Simulation summary

SevenNet-0 (machine-learned potential) gives NiCu$_{2}$Al in F-43m, no. 216 a formation energy of -0.29 eV/atom.
GGA-PBE gives BaSrHgAs2 in P3m1 (remark: doubtful: it includes the strain energy of another functional's geometry) a formation energy of -0.78 eV/atom.
GGA-PBEsol gives Cd$_{3}$Hg$_{3}$Se$_{5}$Te in P3m1, no. 156 a formation energy of -0.35 eV/atom.
DFT-LDA gives Mg$_{2}$TiSn$_{3}$O$_{10}$ in Cm, no. 8 a formation energy of -2.49 eV/atom.